formula; symmetry; system; theory; result
RbBiS2; R-3m; -; r²SCAN+rVV10; "ρ 5.25 g cm⁻³; cohesive energy per atom 3.32 eV/atom"
BeLiN; Pnma; -; DFT (PBE); "ρ 2.47 g cm⁻³; cohesive energy per atom 4.33 eV/atom"
Ac4Mn3NiO12; R-3; transition: Curie; r²SCAN+U linear response, Monte Carlo; Curie temperature from linear response 472 K
CaNa2O2; Pnma; -; DFT (r2SCAN); magnetic moment 0.00 μB per atom
AlCu2HgS4; I-42m; -; DFT (r2SCAN); ΔHf -0.59 eV/atom
Al3Co3Ni2Zr4; Amm2; -; r²SCAN+rVV10; "ρ 6.96 g cm⁻³; E_compound − E_competing phases 102 meV per atom; cohesive energy per atom 5.45 eV/atom; total DOS at the Fermi energy 0.77 per eV per atom"
GaP3Sr3; Cmce; -; hybrid DFT (HSE06); calculated smallest direct gap 1.38 eV
InKMgSb2; Pnma; -; hybrid DFT (HSE06); calculated smallest direct gap 0.60 eV